Simulation summary

The reaction O-SiI3* + NH3 → O-SiI2(NH2)* + HI (co-reactant's ligand exchange; following O-H* + SiI4 → O-SiI3* + HI; the grafted Si is bonded to one O of the surface) on α-cristobalite SiO2(101) with 4.9 single silanols per nm² (1.63 nm² cell) was studied in HSE06-D3(BJ)//r2SCAN+rVV10 with a CCSD(T) cluster correction (remark: r2SCAN+rVV10 missed its lab check on barriers), where its reaction barrier with respect to the adsorbed initial state equals 0.61 eV, its E(TS) − E(separated reactants) equals -0.04 eV, its backward barrier from an intermediate equals 0.61 eV and its overall barrier for reaction and desorption, taken as the largest uphill energy difference from any earlier to any later state equals 0.61 eV.